Simulation summary

HSE06 hybrid DFT run on monoclinic ZrO2, Zr self-interstitial, charge +1, spin 1/2, about C1 symmetry, nucleus: Zr with 7 O at 2.13 to 2.44 Å and 2 Zr at 2.57 to 2.76 Å, part of the defect and with the most spin (remark: not checked against measurements) finished: ⁹¹Zr quadrupole coupling constant C_Q = -52.8 MHz, asymmetry of the EFG tensor = 0.43